First-principles data

Compound  Space group  Case  Method  Remark  E_surf [J/m²]
Mg₄Rh₂Ag₃(101̄0)  P3̄m1, no. 164  3.8 Å film  DFT-LDA  doubtful: it includes the strain energy of another functional's geometry  1.62